Calculated properties

Formula  Space group  Method  Formation energy per atom [eV per atom]
LiPdH  P4/mmm  vdW-DF-cx  -0.4
Y3Rh  Pnma  DFT-r2SCAN  -0.5
DyNbO$_6$Pb$_2$  R3  DFT-r2SCAN  -2.5
Bi$_2$HoO$_6$Rh  R3  DFT-r2SCAN  -1.8
AsCs$_2$P$_2$  Fmmm  DFT-r2SCAN  -0.6
FLuO$_{10}$Rb$_2$Si$_4$  P2$_1$/m  DFT-r2SCAN  -3.1
BaAc2Te4  I-42d  r2SCAN+rVV10  -2.0
HLaSi  Cmcm  DFT-r2SCAN  -0.8
Li$_2$Se$_3$Ti  C2/m  r2SCAN+rVV10  -1.4
Au$_2$HgSn$_3$  P6$_3$/mcm  r2SCAN+rVV10  0.0
Na$_6$O$_9$Si$_2$Ti  Cmc2$_1$  DFT-r2SCAN  -2.6
LuNiCd5  Cmcm  DFT-r2SCAN  -0.2